At the HSE06 on r²SCAN geometries level, an O atom (bonded to 1 In and 2 Ga; 3.01 Å from the defect) at interstitial H (charge -1; as a hydroxyl; nearest metals Zn at 2.5 Å, Ga at 2.8 Å, In at 2.9 Å, Zn at 3.0 Å and Ga at 3.1 Å) in a-InGaZnO4 model prepared by cooling at 270 K/ps (remark: such values missed their lab check; a learned potential made the glass; metals trap two of the electrons, and in HSE06 such forms are almost never as stable as charge +1; includes a lasting rearrangement of the glass) shows a ¹⁷O QCC (C_Q) of 5.27 MHz.